DFT results

BiMgY$_2$ (space group P4/mmm) was studied in r2SCAN+rVV10, where its interband ε2 (0.5 eV) equals 4.9, its interband ε2 (0.75 eV) equals 11, its interband ε2 (1 eV) equals 18, its interband ε2 (1.25 eV) equals 23, its interband ε2 (1.5 eV) equals 27 and its interband ε2 (2 eV) equals 21. Within r²SCAN, Au$_2$IrY$_3$ (space group P4/mmm) is found to have a reflectance (450 nm) of 34 %, a reflectance (550 nm) of 36 %, a reflectance (633 nm) of 50 % and a reflectance (650 nm) of 54 %.